First-principles data

## Co1 Mo1 Ta1 (space group No. 46)
r²SCAN results
abs. cross section per particle volume (small sphere in water, 400–700 nm): 9.7 μm²/μm³
abs. cross section per particle volume (small sphere in water, 700–1350 nm): 3.1 μm²/μm³